Formula	Symmetry	System	Theory	Result
orthorhombic Y$_3$Pt$_2$PdIn$_2$Sn(0 1 0) slab	Amm2	t$_{film}$ = 19.9 Å	r2SCAN	surface energy 1.52 J/m2
tetragonal BaPt$_2$As$_2$	I4/mmm	$\mathrm{Pt_{As}}$[0] center (6-fold site), 30-atom supercell	PBEsol	density of states within about 0.4 eV of the Fermi level 0.407 states/eV per atom